According to MACE-MPA-0+D3(BJ) (machine-learned potential), orthorhombic HfZrTi2O8 (Pmm2) (+1.2% uniaxial deformation along [001]) (remark: without LO-TO splitting) has a highest zone-center phonon frequency of 640 cm-1.

At the SevenNet-0 (machine-learned potential) level, CuPt-ordered Ga0.5Al0.5As (R3m) (+3.6% (0001) biaxial strain) shows an energy relative to the unstrained cell of 22.03 meV/atom and a mean in-plane stress, positive in tension of 3.899 GPa.